According to r2SCAN+rVV10, tetragonal SnLi4TeI4 (P4/nmm, #129) (NM calculation) has an E_form of -1.1 eV atom⁻¹.
At the r2SCAN level, cubic perovskite RbPbF3 (Pm-3m) shows a net spin moment of 0.0 Bohr magnetons per atom.